Simulation summary

Ti2AlN in P6_3/mmc, V_N–O complex, O next to 6 Ti by r2SCAN+rVV10 on rescaled r2SCAN geometries (remark: not checked against measurements) -> vacancy trapping energy of interstitial oxygen neglecting zero-point energy (positive when trapping is favorable) 2.51 eV, zero-point-corrected vacancy binding energy E_bind of interstitial O (ZPE from r2SCAN, positive when binding is favorable) 2.51 eV